Au2CaIn2Mg (space group #164) / PET-MAD-S 1.6 (machine-learned potential) / B0: 61 GPa
Ag2ZnSiS2TeSe (space group Cm) / DFT (r2SCAN) / conduction-band effective mass: 0.16 m_e